With HSE06, we obtain for Ti$_{4}$HfS$_{10}$ in C2/m, no. 12 (ε$_{biax}$ = -0.8% in the (001) plane) a calculated E$_{g}$ (direct) of 0.887 eV.
Calculations on GeS$_{2}$ in Fdd2, no. 43 (+1.6% strain applied along the [010] axis) with PBEsol yield a maximum first-shell S–neighbour separation r$_{max}$ of 2.243 Å and a mean transverse normal strain of -0.143 %.
With LDA, we obtain for TiSi$_{3}$C$_{4}$ in P$\bar{4}$m2, no. 115 a calculated E$_{g}$ (direct) of 1.300 eV.
With HSE06, we obtain for Cs$_{6}$OTe$_{2}$ in P$\bar{3}$m1, no. 164 a calculated band gap of 2.6 eV.
With PET-OMat-S (machine-learned potential), we obtain for Heusler GaMnCo$_{2}$ in Fm$\bar{3}$m, no. 225 (+2% (111) biaxial strain, out-of-plane dimension fixed) an E$_{strained}$ − E$_{unstrained}$ of 12.42 meV atom⁻¹ and a direction-averaged in-plane stress σ$_{ip}$ (positive for tension) of 8.062 GPa.
With SevenNet-l3i5+D3(BJ) (machine-learned potential), we obtain for AuNaK$_{2}$O in P4/mmm, no. 123 an average volume per atom of 25 A^3/atom.
With PET-MAD-S 1.6 (machine-learned potential), we obtain for Pt$_{2}$Nb in Immm, no. 71 (ε$_{biax}$ = +1.6% in the (001) plane) a min. optical phonon freq. at Γ (imag. as negative) of 94.20 cm^-1.
With r2SCAN, we obtain for GaInAsSb in R3m, no. 160 a min. optical phonon freq. at Γ (imag. as negative) of 31.68 cm^-1.
Calculations on RbAg$_{2}$PS$_{4}$ in I$\bar{4}$2m, no. 121 (lattice parameters set to Na$_{2}$RbPS$_{4}$ values) with r2SCAN yield a mean nearest-neighbour distance of 2.422 Å and a mean Ag-site bond distance (CN = 4) of 2.764 Å.
With LDA (VWN), we obtain for Sc$_{3}$Se$_{2}$S$_{2}$ in C2/m, no. 12 a density of states N(E) averaged over approximately E$_{F}$ ± 0.2 eV of 0.302 states/eV per atom.
Calculations on MnAsS$_{4}$ in C2/m, no. 12 with LDA yield a density of states N(E) averaged over approximately E$_{F}$ ± 0.2 eV of 0.189 states/eV per atom, a spin polarisation of the electronic states near the Fermi level of -25.20 %, an arithmetic mean of the Voigt and Reuss shear moduli of 29.63 GPa, an aggregate Young's modulus Y (VRH) of 73.78 GPa, a largest local spin magnetic moment μ$_{spin}$ of 2.538 μB and a ν (Hill average) of 0.245.
With HSE06, we obtain for Al$_{2}$PSb in Pmn2$_{1}$, no. 31 a calculated band gap of 1.1 eV.
With PBEsol, we obtain for GaAl3N4 in R-3m (-1.5% uniaxial strain along [1-100]) an average volume per atom of 8 A^3/atom.
Calculations on Nb$_{2}$Ta$_{2}$GeSi in P4mm, no. 99 with WC yield a calculated band gap of 0.0 eV.
With AM05, we obtain for PtB$_{2}$ in Pmmn, no. 59 a formation energy of 0.1 eV atom⁻¹.
With WC, we obtain for AlCoMn$_{2}$ in F$\bar{4}$3m, no. 216 (-0.5% strain applied along the [001] axis) a largest local spin magnetic moment μ$_{spin}$ of 3.336 μB.
With r2SCAN, we obtain for MgSrCs$_{2}$I$_{2}$Br$_{4}$ in I4/mmm, no. 139 a conduction-band effective mass of 0.31 m0.
Calculations on SrCO$_{3}$ in R3m, no. 160 with PBE0-1/3 yield a calculated band gap of 7.9 eV.
With DSH, we obtain for cubic RbBH$_{4}$ in F$\bar{4}$3m, no. 216 a calculated band gap of 9.9 eV.
Calculations on In3AlP2As2 in Cm with HSE06 yield an a-axis length of 13.80 Å, a cell parameter along the b axis of 4.160 Å, a unit-cell parameter c of 7.230 Å, a mass per unit volume of 4.739 g/cm^3, a mean nearest-neighbour distance of 2.494 Å and a lattice parameter β (conventional cell) of 100.1 deg.
Calculations on K2NiCl4 in P4/mmm with LDA (remark: without LO-TO splitting) yield a top zone-centre optical mode of 388 cm^-1.
Calculations on ScZn$_{2}$NO$_{2}$ in Cmc2$_{1}$, no. 36 with PBEsol yield an arithmetic mean of the Voigt and Reuss shear moduli of 36.06 GPa, an aggregate Young's modulus Y (VRH) of 98.82 GPa, a ν (Hill average) of 0.370, a polycrystalline P-wave velocity of 5.922 km s⁻¹ and a transverse acoustic velocity v$_{T}$ in polycrystalline form of 2.687 km s⁻¹.
Calculations on SrAg2Se2 in P-3m1 with HSE06 yield a conduction-band effective mass of 0.15 m0.
Calculations on SnCeO$_{4}$ in P4/mmm, no. 123 with PBEsol (remark: without LO-TO splitting) yield a top zone-centre optical mode of 599 cm^-1.